DFT-PBEsol gives the band of the umbrella of GeH3 bonded to Ge (mixed with the umbrella of GeH3 bonded to Si; one mode per cell) at the reacting site after the step Ge2H6(g) → GeH3* + GeH3* (at neighbouring atoms of two dimers in one row (bare Si and bare Ge)) on otherwise H-terminated Si(001)-2×1 (2.4 nm² cell) (remark: the product may have lower forms) an ω_harm of 725 cm⁻¹.

DFT-PBEsol predicts that the band of the Mo-C stretch of C bonded to Mo and O (the lower in wavenumber of 2 such; one mode per cell) at the reacting site after the step Mo(CO)6 → Mo(CO)5* + CO on (0001)-oriented β-Si3N4 with 6.0 NH2 and 6.0 NH surface species per nm² (1.5 nm² cell) (remark: such values missed their lab check in r2SCAN+rVV10; the product may have lower forms) has an ω_harm of 433 cm⁻¹.

r2SCAN+rVV10 gives the band of the O-H stretch of hydrogen-bonded OH bonded to Si (one mode per cell) at the reacting site after the step O-H* + Ru(EtCp)(dmpd) → O-Ru(EtCp)* + Hdmpd (dmpd = 2,4-dimethylpentadienyl) on (101) surface of α-cristobalite SiO2 with 4.9 Q³ silanols/nm² (1.6 nm² cell) (remark: such values missed their lab check in r2SCAN+rVV10; the product may have lower forms) an ω_harm of 3506 cm⁻¹ and a harmonic band position after H → D exchange of 2556 cm⁻¹.